When polar orthorhombic (Pca21) ZrO2 with Mg on 3.12% of the cation sites and Mo on 3.12% of the cation sites (stress-free, one quasi-random Zr30MgMoO64 cell, uniform polarization reversal through the tetragonal structure) is calculated with HSE06 on r2SCAN+rVV10 geometries (remark: not checked against measurements), the polarization reversal barrier is 23.3 meV per formula unit. We ran HSE06-D3(BJ)//r2SCAN+rVV10 on the etch reaction MnCl2(s) + CF3COOH(g) → MnCl(CF3COO)(g) + HCl(g) of bulk MnCl2 [R-3m] (remark: only r2SCAN+rVV10 has a lab check's verdict) and found that its overall energy of reaction per atom etched is 2.64 eV. When the band of the Si-H stretch of SiH2 bonded to N and O (2 modes per cell) at the reacting site after the step O-SiMe3* + SiH2(NEt2)2 → O-SiH2(NEt2)* + SiMe3(NEt2) (earlier: SiMe3(NMe2) binds at O-H and loses NMe2 as HNMe2) on α-cristobalite SiO2(101) with 4.9 single silanols per nm² (1.6 nm² cell) is calculated with DFT-PBEsol (remark: the product may have lower forms), the mean length of the bonds involved in the stretch is 1.496 angstrom. When a free-standing (010) film of 6 cation layers cut from polar orthorhombic (Pca21) HfO2 (polar axis c, 2×1 cell, bare, doped with 2 N for O and 1 O vacancy per 53 Å² cell, dopants in the second cation layer at the face with the higher vacuum level before doping) is calculated with r2SCAN+rVV10 (remark: not checked against measurements), the nitrogen incorporation energy with uptake of NH3 and release of H2O is 2.732 eV per N and the doping-induced change in the work function difference between faces (initially higher vacuum-level face minus initially lower) is -0.35 eV. When an N vacancy near the interface of pseudomorphic Al0.25Ga0.75N on GaN(0001) (6.2 Å into the GaN from interface 2, the N face, (000-1), of GaN against Al0.25Ga0.75N, total charge +2, reaction: H in the N vacancy → the vacancy + H on a nearby anion) is calculated with hybrid DFT (HSE06) (remark: one path at one site in one model; the products have a lower arrangement; not checked against measurements), the reverse reaction barrier is 0.91 eV and the reaction energy is 1.48 eV. We ran LAK on r2SCAN geometries on an In atom (bonded to 6 O; 2.81 Å from the defect) at interstitial H (charge +1; as a hydroxyl; nearest metals Ga at 2.5 Å, In at 2.6 Å, Ga at 2.6 Å, In at 2.7 Å and In at 2.8 Å) in amorphous phase of In-Ga-Zn-O with 3:2:1 cation stoichiometry (remark: such values missed their lab check, which had only other elements; a learned potential made the glass; the sign means little, as η is near 1) and found that its quadrupole coupling constant C_Q of ¹¹⁵In is 193 MHz. We ran HSE06 on r2SCAN geometries on As on the Ga sublattice at the As-terminated core of the 60° perfect dislocation in gallium arsenide [F-43m, cubic] (Burgers vector 1/2⟨110⟩, line along ⟨110⟩, glide plane (111), core structure: glide set, with a 5/7 ring and a single period, one defect per 16.0 Å of line) (remark: the same calculation in r2SCAN missed its lab check in Si) and found that its defect–dislocation binding energy at EF = EV + 0.17 eV, positive for attraction is 0.92 eV and its defect–dislocation binding energy at EF = EV + 1.08 eV, positive for attraction is 1.08 eV. When manganese substituting for aluminum in rhombohedral perovskite lanthanum aluminate is calculated with hybrid DFT (HSE06) (remark: this charge state isn't settled), the closest manganese–oxygen distance, charge state -1 is 2.05 angstrom and the off-centre displacement of the Mn atom at charge -1 is 0.00 angstrom. When nitrogen substituting for oxygen in hexagonal lanthanum oxide (spin magnetic moments of 0 and 1 μB in charge states +7 and +6, respectively, metastable in charge state +7) is calculated with DD-r2SCAN (remark: it has rearranged away from the named sites; a lower electronic state was found; one charge is never the lowest (negative U); an unsure charge correction; such values missed their lab check), the emission FWHM at 0 K for electron capture in charge state +7 is 0.52 eV. When the reaction O-SiHCl2* + H2O → O-SiHCl(OH)* + HCl (co-reactant's ligand exchange; following O-H* + SiHCl3 → O-SiHCl2* + HCl; the grafted Si is bonded to one O of the surface) on (0001) surface of α-Al2O3, hydroxylated with 15.3 bridging OH per nm² (slab area 1.37 nm² per cell) is calculated with transition-state theory on r2SCAN+rVV10 (remark: this method missed its lab check on barriers), the log10 of the reaction rate per free site (s⁻¹) from the gas phase at 1 Torr and 100 °C is 2.9, the log10 of the reaction rate per free site (s⁻¹) from the gas phase at 1 Torr and 200 °C is 2.6, the log10 of the reaction rate per free site (s⁻¹) from the gas phase at 1 Torr and 300 °C is 2.5, the log10 of the reaction rate per free site (s⁻¹) from the gas phase at 1 Torr and 400 °C is 2.4, the common logarithm of the rate coefficient in s⁻¹ for reaction from the adsorbed state at T = 100 °C is 4.6 and the common logarithm of the rate coefficient in s⁻¹ for reaction from the adsorbed state at T = 200 °C is 6.1. When the etch step (*N)2(*NH)SiH + HCl(g) → (*N)(*NH)SiHCl + *NH (HCl breaking the Si-N back bond (to *N)) on β-Si3N4(0001) with surface Si-H and NH densities of 6.0 and 6.0 nm⁻² (supercell cross-section 1.50 nm²) is calculated with transition-state theory on HSE06-D3(BJ)//r2SCAN+rVV10 with a CCSD(T) cluster correction (remark: r2SCAN+rVV10 missed its lab check on barriers), the log10 of the reaction rate per free site in s⁻¹ from the gas phase at 1 Torr and 25 °C is -17.7, the log10 of the reaction rate per free site in s⁻¹ from the gas phase at 1 Torr and 250 °C is -9.1, the log10 of the reaction rate per free site in s⁻¹ from the gas phase at 1 Torr and 600 °C is -4.4, the common logarithm of the rate coefficient in s⁻¹ for crossing the barrier from the adsorbed state at 25 °C is -12.1, the common logarithm of the rate coefficient in s⁻¹ for crossing the barrier from the adsorbed state at 250 °C is -1.8 and the common logarithm of the rate coefficient in s⁻¹ for crossing the barrier from the adsorbed state at 600 °C is 3.7. When the reaction ZnEt2 → ZnEt* + Et* (dissociative adsorption) on clean monoclinic ZrO2(-111) (slab area 1.33 nm² per cell) is calculated with r2SCAN+rVV10 (remark: the saddle may be that of another motion; so low a frequency is only rough), the transition-state ν_imag (lower bound) is 78 cm-1. We ran HSE06 on r2SCAN geometries on an O atom (bonded to 3 Ga at 1.88 to 1.89 Å) in amorphous Ga2O3 (defect-free, quenched sample 8) (remark: such values missed their lab check; a learned potential made the glass) and found that its ¹⁷O quadrupole coupling constant (C_Q) is 6.57 MHz. We ran hybrid DFT (HSE06) on a pair made of gallium substituting for magnesium and sodium substituting for magnesium in periclase (magnesium oxide) (charge -1, spin 1/2, about C2v symmetry, nucleus: Mg with 6 O at 2.07 to 2.14 Å, 4.15 Å from the atom with the most spin, mean of 2 alike) (remark: this charge is never the stable one) and found that its ²⁵Mg nuclear quadrupole coupling constant is -1.63 MHz, its nuclear quadrupole coupling asymmetry η is 0.01, its Voronoi spin population of the atom is 0.009 electrons, its integrated s spin density inside the atomic PAW sphere is 0.003 electrons, its atomic p spin population ρp (PAW sphere) is 0.002 electrons and its d-orbital spin population in the atom's PAW sphere is 0.001 electrons. We ran r2SCAN+rVV10 on the reconstructed C54 TiSi2(001) slab with 0.6 O per nm² adsorbed (1.57 nm^2 surface supercell) (remark: a rebuilt layer, which a real surface needn't reach) and found that its average Bader charge on added O atoms bonded to 1 Si and 2 Ti is -1.50 e, its O–Si bond length averaged over added O with 1 Si and 2 Ti neighbours is 1.733 angstrom and its mean O-Ti bond length for added O bonded to 1 Si and 2 Ti is 2.027 angstrom. When N2 adsorbed on Ru(0001) precovered with 1.3 cod per nm² (1.59 nm² cell, cod: 1,5-cyclooctadiene) is calculated with RPBE//rev-vdW-DF2 (remark: the same calculation in rev-vdW-DF2 missed its lab check on clean surfaces), the adsorption energy ΔE_ads (exothermic negative) is -0.32 eV. We ran r2SCAN+rVV10 on (Y, W)-codoped t-ZrO2 (P42/nmc) with dopants on 6.25% and 3.12% of cation sites, respectively (fully relaxed, single Zr29Y2WO64 SQS) and found that its mass density is 6.186 g cm⁻³ and its effective polar phonon frequency is 234 cm-1. When an O atom (bonded to 1 In and 2 Ga; 3.61 Å from the defect) at interstitial H (charge +1; as a hydroxyl; nearest metals Ga at 2.4 Å, Ga at 2.5 Å, Ga at 2.5 Å, Ga at 2.6 Å and In at 3.2 Å) in amorphous In-Ga-O with In:Ga = 1:1 is calculated with LAK on r2SCAN geometries (remark: such values missed their lab check; a learned potential made the glass; the sign means little, as η is near 1), the ¹⁷O quadrupole coupling constant (C_Q) is 4.81 MHz. We ran HSE06 on r2SCAN geometries on an O atom (bonded to 1 Ga and 2 Zn; 3.88 Å from the defect) at interstitial H (charge -1; as a hydroxyl; nearest metals Zn at 2.2 Å, Zn at 2.5 Å, Ga at 2.7 Å, Ga at 2.8 Å and Ga at 3.0 Å) in amorphous Ga-Zn oxide (Ga:Zn = 1:1) (remark: such values missed their lab check; a learned potential made the glass; metals trap two of the electrons) and found that its ¹⁷O quadrupole coupling constant (C_Q) is -3.35 MHz. We ran B3LYP-D4/C-PCM on the third transition state in the aqueous cleavage of the Zr-O bond of Zr(OSiH3)2(OH)-OSiH3 (a cluster model of a silicate of Zr) by HCl (3 further explicit waters, etchant at 1 mol/L, its parts already together, a path on which the metal first binds the new group; at this point: Zr-O breaks) and found that its interatomic distance r(Zr-O) for the bond to the departing group is 2.710 angstrom and its magnitude of the imaginary vibrational frequency is 267 cm-1. When the band of the antisymmetric deformation of CH3 bonded to Si (6 modes per cell) at the reacting site after the step SiMe3Cl → SiMe3* + Cl* on bare TiN(100) (1.2 nm² cell) is calculated with rev-vdW-DF2 (remark: not checked against measurements; the product may have lower forms), the infrared intensity per cell for polarization perpendicular to the surface is 3.7 km/mol. When the gas-phase conversion of ScCl3 to Sc(SiCl3)Cl2 via silylation by Si2Cl6 with release of SiCl4 is calculated with ωB97X-D3(BJ) (remark: an atom bridges the metal and another atom in the product), the entropy of reaction at 298 K and 1 bar is 6.9 J/(mol K) and the ZPE contribution to the enthalpy of reaction is -0.6 kJ/mol. When the Co monomer on Ta(110) with a quarter of the first-layer atoms replaced by Si is calculated with r2SCAN+rVV10 (remark: probably depends on the cell's size; the added element's arrangement is assumed), the dTS(ad–Ta), shortest, lowest-barrier hop is 2.37 angstrom, the vertical distance above the clean surface's outermost atom at the saddle of the minimum-barrier hop is 1.88 angstrom, the net atomic charge from Bader analysis at the saddle of the easiest hop is -0.38 e and the magnitude of the adatom's Hirshfeld spin moment at the transition state of the lowest-barrier hop is 1.94 μB. When a single Sb adatom at an A step (with a square microfacet) of Ir(111) is calculated with transition-state theory on PBEsol with r2SCAN+rVV10's prefactor (remark: the same calculation in r2SCAN+rVV10 missed its lab check on barriers), the k_hop,down per path (T = 25 °C) is 1.6e+08 s⁻¹, the k_hop,down per path (T = 100 °C) is 1.1e+09 s⁻¹, the k_hop,down per path (T = 250 °C) is 9.3e+09 s⁻¹ and the k_hop,down per path (T = 400 °C) is 3.1e+10 s⁻¹. When the removal of one surface atom as H2O(g) on (001) surface of anatase TiO2, initially clean, following adsorption of 10.9 HBr nm⁻² (1.28 nm^2 surface supercell) is calculated with rev-vdW-DF2//r2SCAN+rVV10 (remark: not checked against measurements; a lower structure may exist; a rebuilt layer, which a real surface needn't reach; an upper bound; the starting surface has a lower form), the minimum removal energy over the sites sampled, any ligands coming from the surface is 0.67 eV. When the reaction B2H6(g) → BH3* + BH3* (dissociative adsorption; the two halves go to opposite ends of two neighbouring dimers) at whichever two nearby dimer atoms give the lowest path (bare Si and bare Si) on clean Si(001)-2×1 (2.36 nm² cell) is calculated with rev-vdW-DF2//r2SCAN+rVV10 (remark: not checked against measurements), the reaction energy from separated reactants to product is -1.20 eV. When an In atom (bonded to 5 O; 3.95 Å from the defect) at an O vacancy (charge +2; the missing O was bonded to 2 In, 1 Ga and 1 Zn; nearest metals Zn at 2.3 Å, Ga at 2.3 Å, In at 2.4 Å, In at 2.4 Å and Zn at 3.7 Å) in InGaZnO4 (amorphous, quench rate = 3 K/ps) is calculated with DFT (r2SCAN) (remark: such values missed their lab check, which had only other elements; a learned potential made the glass; the sign means little, as η is near 1), the quadrupole coupling constant C_Q of ¹¹⁵In is 208 MHz and the asymmetry parameter of the nuclear quadrupole interaction is 0.95. When a pair made of beryllium substituting for silicon and chlorine substituting for carbon in 4H-silicon carbide [P63mc, hexagonal] (C at the h site, Si at the k site, total moment 0 μB for q = +1 and 1 μB for q = 0, metastable geometry for q = +1) is calculated with hybrid DFT (HSE06) (remark: depends on the cell's size), the mass-weighted displacement ΔQ between charge states +1 and 0 is 1.46 amu^½ Å and the max. atomic displacement, +1/0 is 0.25 angstrom. We ran hybrid DFT (HSE06) on a pair made of antisite boron on the nitrogen sublattice and hydrogen at an interstitial site in h-boron nitride (at the measured lattice, charge 0, spin 1/2, about Cs symmetry, nucleus: B with 2 N at 1.43 to 1.44 Å and 1 B at 1.59 Å, 1.59 Å from the atom with the most spin, mean of 2 alike) (remark: in a test radical the isotropic part was over 25% off the all-electron value) and found that its a_iso(¹¹B) is -15.2 MHz and its b(¹¹B) (A∥ = a + 2b) is 3.67 MHz. We ran HSE06 on r2SCAN geometries on an O atom (bonded to 4 In; 3.98 Å from the defect) at interstitial H (charge +1; as a hydroxyl; nearest metals In at 2.5 Å, In at 2.6 Å, In at 2.6 Å, In at 3.0 Å and In at 3.4 Å) in In2O3 (amorphous) (remark: such values missed their lab check; a learned potential made the glass) and found that its ¹⁷O quadrupole coupling constant (C_Q) is 2.89 MHz. We ran HSE06 (relaxed in HSE06) on an O vacancy holding one H in amorphous In-Sn-Zn oxide (In:Sn:Zn = 1:1:1) (remark: a learned potential made the glass; not checked against measurements; in r2SCAN it would probably ionise first at some sites) and found that its std. dev. over sites of the lowest single-hop barrier, H from metal to hydroxyl, charge +1 is 0.35 eV and its standard deviation over sites of the lowest single-hop migration barrier for H moving between metal atoms, charge state +1 is 0.48 eV. When the reaction Mg* + 2 F* + N2H4(g) → Mg vacancy + MgF2(N2H4)(g) at a top Mg atom (originally bonded to 5 F) on MgF2 (110) (1.58 nm^2 surface supercell) is calculated with ωB97M-V//r2SCAN+rVV10 (remark: not checked against measurements), the overall energy of reaction per atom etched is 4.62 eV.